Computed values

Crystal; Space group; System; Method; Total spin moment m_s of the cell [μ_B]; Maximum site-projected spin moment [μ_B]
KTaO3 (KTO); C2/m, No. 12; titanium-on-tantalum substitution (Ti_Ta) (5-fold site), 25% Ti substitution; rSCAN; 1; 0.313